Simulation summary

[HSE06 without dispersion (on r2SCAN+rVV10's structures)] hafnium telluride HfTe (P4/nmm), scheme: MBD-FI, parts: layers: exfoliation energy in HSE06 without a dispersion term = 9.3 meV/Å²
[r2SCAN+rVV10] ReW2VZr2O16 (P-1): shear modulus = 46 GPa, Young's modulus = 111 GPa
[r2SCANh] magnesium molybdenum nitride Mg3MoN4 (Pmn21): net magnetic moment = 0.00 μB/atom
[r2SCAN] barium scandium oxide Ba2Sc2O5 (P4/mmm), (101) slab: surface energy = 0.84 J/m2
[r2SCAN+rVV10] beryllium gallium tin phosphide BeGa2SnP4 (I-4): net magnetic moment = 0.00 μB/atom
[r2SCAN] indium gallium oxide In4Ga2O9 (Cmcm): volume = 12.1 Å³/atom
[r2SCAN] Ti7O6N2 (Fm-3m): formation energy = -2.62 eV/atom
[r2SCAN] CaGe2 (P-3m1): volume = 23.0 Å³/atom
[r2SCAN] ReIrAl3 (Cmcm): formation energy = -0.61 eV/atom
[r2SCAN] Ge10O17 (P1): volume = 11.1 Å³/atom
[r2SCAN] Fe-Co-Al compound Fe4CoAl (P4/mmm), interstitial H (H_i): binding energy of one added H atom = -0.33 eV, volume that one added H atom takes up = 3.4 Å³, change of the cell's net moment with one H atom added = 0.11 μB, net moment lost on adding one H atom = -0.11 μB
[r2SCAN] BaSnAs2 (I4/mcm), (211) surface: surface energy = 0.49 J/m2